Ti4PdPt3Ge4 (space group P-43m); GGA-PBEsol; mean electron mass 0.54 electron masses
AgInSn2 (space group P4/mmm), +6.75% shear strain between [100] and [001]; GGA-PBEsol; density of states within about 0.2 eV of the Fermi level 0.373 states/eV per atom; mean Fermi velocity 9.499 10⁵ m/s; shear stress 0.814 GPa